Compound & Space group & Functional & Result \\
\hline
RbLuZnSe₃ & Cmcm, no. 63 & r2SCAN+rVV10 & calculated E_gap 2.58 eV \\
KAgZrTe₃ & P2₁/m, no. 11 & r2SCAN+rVV10 & calculated direct gap E_g^dir 0.34 eV; calculated E_g^SOC 0.14 eV \\